First-principles data

HISS + transition-state theory with r2SCAN prefactors gives low-density amorphous InGaZnO<sub>4</sub> (5.53 g/cm³) with an O vacancy (avg. over sites) (remark: a learned potential made the glass; not checked against measurements) a common logarithm of the vacancy jump frequency in s⁻¹ over the lowest barrier, charge state +2, at 100 °C of 2.4.
DD-PBE0 + transition-state theory with r2SCAN prefactors predicts that O interstitial in amorphous In-Ga-Zn-O (In:Ga:Zn = 5:1:6) (avg. over sites) (remark: a learned potential made the glass; not checked against measurements; it may sooner change its charge at some sites; a lower hop is often missed) has a log10 Γ for the lowest-barrier hop of the extra oxide ion, Γ in s⁻¹, q = -2, 100 °C of 2.5, a log10 Γ for the lowest-barrier hop of the extra oxide ion, Γ in s⁻¹, q = -2, 250 °C of 5.4 and a log10 Γ for the lowest-barrier hop of the extra oxide ion, Γ in s⁻¹, q = -2, 400 °C of 7.0.
HSE06 + transition-state theory with r2SCAN prefactors predicts that oxygen vacancy in 3:1:2 amorphous In-W-Zn oxide (In:W:Zn cation ratio) (avg. over sites) (remark: a learned potential made the glass; not checked against measurements) has a common logarithm of the vacancy jump frequency in s⁻¹ over the lowest barrier, charge state +2, at 100 °C of 4.8, a common logarithm of the vacancy jump frequency in s⁻¹ over the lowest barrier, charge state +2, at 250 °C of 7.2 and a common logarithm of the vacancy jump frequency in s⁻¹ over the lowest barrier, charge state +2, at 400 °C of 8.6.